## monoclinic PdBaP [P21/c], (100) slab
learned potential, on a structure that it relaxed and DFT didn't results
adsorption energy of H by a learned potential, on a structure that it relaxed and DFT didn't: 0.25 eV

## orthorhombic Al2NiNd [Cmcm], (010) slab
learned potential, on a structure that it relaxed and DFT didn't results
adsorption energy of H by a learned potential, on a structure that it relaxed and DFT didn't: -0.71 eV
adsorption energy of N by a learned potential, on a structure that it relaxed and DFT didn't: -1.84 eV
adsorption energy of H less that of N by a learned potential, on a structure that it relaxed and DFT didn't: 1.13 eV

## orthorhombic PdGe, (011) slab
learned potential, on a structure that it relaxed and DFT didn't results
adsorption energy of H by a learned potential, on a structure that it relaxed and DFT didn't: -0.18 eV
adsorption energy of O by a learned potential, on a structure that it relaxed and DFT didn't: 1.17 eV
adsorption energy of H less that of O by a learned potential, on a structure that it relaxed and DFT didn't: -1.34 eV

## MgNi4P2 [P42/mnm], (221) surface
learned potential, on a structure that it relaxed and DFT didn't results
adsorption energy of H by a learned potential, on a structure that it relaxed and DFT didn't: -0.58 eV
adsorption energy of CH3 by a learned potential, on a structure that it relaxed and DFT didn't: 0.18 eV
adsorption energy of H less that of CH3 by a learned potential, on a structure that it relaxed and DFT didn't: -0.77 eV

## tetragonal Bi2CuLa [P4/nmm], (001) slab
learned potential, on a structure that it relaxed and DFT didn't results
adsorption energy of H by a learned potential, on a structure that it relaxed and DFT didn't: 0.11 eV
adsorption energy of CH3 by a learned potential, on a structure that it relaxed and DFT didn't: 0.79 eV
adsorption energy of H less that of CH3 by a learned potential, on a structure that it relaxed and DFT didn't: -0.69 eV

## rhombohedral GaCu3Mg2 [R-3m], (10-11) slab
learned potential, on a structure that it relaxed and DFT didn't results
adsorption energy of H by a learned potential, on a structure that it relaxed and DFT didn't: -0.29 eV
adsorption energy of CH3 by a learned potential, on a structure that it relaxed and DFT didn't: 0.71 eV
adsorption energy of H less that of CH3 by a learned potential, on a structure that it relaxed and DFT didn't: -1.00 eV

## tetragonal Sn2Ni3Mn2 [P-4m2], (112) slab
learned potential, on a structure that it relaxed and DFT didn't results
adsorption energy of H by a learned potential, on a structure that it relaxed and DFT didn't: -0.61 eV

## tetragonal CuTmAs2 [I4/mmm], (114) slab
learned potential, on a structure that it relaxed and DFT didn't results
adsorption energy of H by a learned potential, on a structure that it relaxed and DFT didn't: -0.28 eV
adsorption energy of CH3 by a learned potential, on a structure that it relaxed and DFT didn't: 0.71 eV
adsorption energy of H less that of CH3 by a learned potential, on a structure that it relaxed and DFT didn't: -0.99 eV

## tetragonal CuDyAs2 [P4/nmm], (112) slab
learned potential, on a structure that it relaxed and DFT didn't results
adsorption energy of H by a learned potential, on a structure that it relaxed and DFT didn't: -0.30 eV
adsorption energy of CH3 by a learned potential, on a structure that it relaxed and DFT didn't: 0.72 eV
adsorption energy of H less that of CH3 by a learned potential, on a structure that it relaxed and DFT didn't: -1.02 eV

## tetragonal AlGa2Ru2 [I4/mmm], (001) slab
learned potential, on a structure that it relaxed and DFT didn't results
adsorption energy of H by a learned potential, on a structure that it relaxed and DFT didn't: -0.05 eV
adsorption energy of CH3 by a learned potential, on a structure that it relaxed and DFT didn't: 0.30 eV
adsorption energy of H less that of CH3 by a learned potential, on a structure that it relaxed and DFT didn't: -0.35 eV